First-principles data

[DFT-PBE] ScIrTe (space group No. 216): volume = 21 A^3/atom
[DFT-r2SCAN] ZrOs2Si2 (space group No. 57): computed energy gap = 0.0 eV
[DFT-PBE] Cr2Pt5Al (space group No. 123): density ρ = 15.36 g/cm³, decomposition energy ΔEd (compound minus competing phases) = 77 meV atom⁻¹, crystal binding energy relative to isolated atoms = 5.36 eV per atom, density of states at the Fermi energy = 0.68 per eV per atom
[DFT-r2SCAN] Sr2SiO4 (space group No. 70), nonmagnetic calculation: E_form = -3.2 eV per atom [observed: Sr2SiO4 (phase not stated): formation enthalpy = -2304.5 kJ/mol (298 K)]
[DFT-r2SCAN] GdScB4 (space group No. 191): density ρ = 6.06 g/cm³, crystal binding energy relative to isolated atoms = 6.17 eV per atom, density of states at the Fermi energy = 0.30 per eV per atom
[HSE06+D3] MnNb2S4 (space group No. 7): volume = 17 A^3/atom
[DFT-r2SCAN] CaTh2NbSn5 (space group No. 63): net spin moment = 0.0 μB/atom
[PBEsol+DMFT at 600 K with a fixed double counting, paramagnetic] Ti6Mn7H2 (space group No. 5), double counting: fixed, kelvin: 600: computed paramagnetic-phase band gap from dynamical mean-field theory = 0.0 eV, m*/m_DFT from DMFT = 1.8, γ_DMFT per f.u. = 75.3 mJ/(mol K²), max. long-lived local moment mz (DMFT, PM phase) = 1.0 μB, maximum DMFT instantaneous local moment √⟨m_z²⟩ = 2.37 μB